Simulation summary

Calculations on C on Si's site near the interface of SiO2 on 4H-SiC(11-20) (2.0 Å into the amorphous SiO2 from interface 2, at a site bonded to 1 C + 3 O) with DFT-HSE06 (remark: one site in one model; its depth differs with its charge; this method missed its lab check) yield an isotropic hyperfine constant a$_{iso}$ for C$\bar{1}$3 on the atom carrying the most spin, charge state -1 of 214.7 MHz.